DFT results

hydroxylated ($\bar{1}$11) surface of monoclinic HfO$_{2}$ with 2.3 terminal OH/nm² and 2.3 bridging OH/nm², band of the Mo-O stretch of O bonded to Hf and Mo (one mode per cell) at the reacting site after the step O-MoF5* + H2O → O-MoF4(OH)* + HF (earlier: MoF6 binds at O-H and loses F as HF), 1.3 nm² per periodic cell; r2SCAN+rVV10 (remark: not checked against measurements; other bonds also changed, which the equation doesn't show; the product may have lower forms); infrared intensity I$_{⊥}$ (per cell, field perpendicular to the surface plane): 1.1 km/mol
amorphous indium gallium zinc oxide with an atomic ratio of In:Ga:Zn = 1:2:1, H atom (neighbours Ga at 1.60 Å (which has 4 O), Zn at 2.09 Å (4 O); nearest O at 2.38 and 2.47 Å) at interstitial H (charge -1; as H on metal; nearest metals Ga at 1.6 Å, Zn at 2.1 Å, In at 2.8 Å, Zn at 3.0 Å and Zn at 3.2 Å); LAK on r2SCAN geometries (remark: such values missed their lab check, which had only other elements; a learned potential made the glass; usually not the lowest form at this charge); ²H C_Q: 0.066 MHz; asymmetry parameter of the nuclear quadrupole interaction: 0.28
initially bare Si(100), with buckled dimers (p(2×2)), after adding 10.2 Cl per nm², one impact of a neutral 25 eV Xe atom, incident along the normal, on a line that passes 1.55 Å from Cl 0.7 Å below the top and 1.81 Å from Cl 1.9 Å below the top, slab at 0 K; r2SCAN molecular dynamics (remark: not checked against measurements; one trajectory, not a mean); reflected Xe kinetic energy: 3.78 eV; kinetic energy of reflected xenon normalised to its impact energy (E/E$_{0}$): 15.1 %; polar emission angle of reflected xenon, measured from the target normal: 27 degrees; total scattering angle of reflected Xe with respect to the incident beam direction: 153 degrees
hydroxylated (0001) surface of wurtzite ZnO with 5.6 bridging OH groups per nm², surface Zn atom (bonded to 4 O; 1.3 Å below the adsorbate-free surface's top heavy atom; one of 3 alike) beside intact adsorbed SiH2I2, coverage = 0.92/nm2; r2SCAN ΔSCF on r2SCAN+rVV10 geometries (remark: its lab check passed, but had no case like this; the slab has an unscreened polarization field; at best metastable, as a reacted form is lower; a bond of the surface opens); screening component of the substrate-referenced zinc 2p3/2 binding-energy shift: 0.20 eV
(111) face of bare rhodium, ordered monolayer of the phosphonic acid C12H27O3P (R-PO(OH)2 → RPO3* + H2, R = dodecyl), grafting density 4.6 molecules/nm², 2 per simulation cell; rev-vdW-DF2 (remark: this kind of calculation missed its lab check); height of the monolayer's topmost atom above that of the uncoated surface, excluding hydrogen atoms: 15.0 Å
H interstitial close to the Ge(001)/SiO$_{2}$ interface, 1.0 Å from interface 2 in a-SiO$_{2}$, bonded to 1 O for q = +1 and to 1 Ge for q = -1; HSE06 hybrid DFT (remark: one site in one model); M$_{tot}$ (spin) for charge state +1: 0.00 μ_B; shortest interatomic distance from the H atom to a bonded neighbour, O, charge state +1: 0.970 Å; IAO-based partial atomic charge on H at total charge +1: 0.44 e
bare tetragonal SrTiO3(001), SrO-ended, ordered monolayer of the alcohol C8H18O (R-OH → RO* + H*, R = octyl, H* on a surface anion), grafting density 4.95 molecules/nm², 3 per simulation cell; rev-vdW-DF2 (remark: not checked against measurements); energy of reaction per attached molecule starting from the unfunctionalised substrate and the gas (negative if downhill): -1.81 eV; area-normalized reaction energy with respect to the uncoated substrate and the vapor (negative values favorable): -9.0 eV/nm²
Mo(110) with half a monolayer of O adsorbed at three-fold hollows in a (2×1) pattern, C atom (in C3H8N; bonded to 3 H and N) of reacted Hf(NEtMe)4 (split into C9H24HfN3 (on Mo and O) and C3H8N (on Mo)), coverage = 0.55/nm2; PBEsol ΔSCF on r2SCAN+rVV10 geometries (remark: not checked against measurements; other products may be lower); core-level C 1s binding-energy shift (relative to C bonded to 3 H and N in gaseous Hf(NEtMe)4, a mean over 4 such atoms, after adding the adsorbate-free surface's work function): -0.60 eV